Simulation summary

r2SCAN gives cubic PZO an energy relative to the Pbam phase of 55.58 meV per atom.